According to harmonic transition-state theory on RPBE//rev-vdW-DF2, the step AlI3* → AlI2* + I* on I-precovered CoAl(110) (Al/Co termination, 3.3 I nm⁻²) (slab cell with a surface area of 0.91 nm²) (remark: may be too fast, as any rise to the separated fragments isn't counted) has a log₁₀ of the forward rate constant kf (s⁻¹) at 200 °C of 10.1, a log₁₀ of the forward rate constant kf (s⁻¹) at 300 °C of 10.5, a log₁₀ of the forward rate constant kf (s⁻¹) at 400 °C of 10.9 and a log₁₀ of the reaction probability per gas-surface collision at 300 °C, without blocking by the layer of -0.1.